Simulation summary

Within PBE, Hf2Ti7 in Amm2, No. 38 (uniaxially strained by +3% along [100]) is found to have a density of states within about 0.2 eV of the Fermi level of 0.996 states/eV per atom, an energy relative to the unstrained cell of 10.51 meV/atom and a uniaxial stress, positive in tension of 5.740 GPa. SnV2CGe2 in I-4m2 (on the lattice of SnSi2CGe2) was studied in PBE, where its density of states within about 0.2 eV of the Fermi level equals 0.831 states/eV per atom. Si5C4Sn in R3m, No. 160 was studied in PBEsol, where its density of states within about 0.2 eV of the Fermi level equals 0.226 states/eV per atom. Within PBE+D3(BJ), MoPBr in P-6m2 (at 3 GPa) is found to have a density of states within about 0.2 eV of the Fermi level of 0.821 states/eV per atom.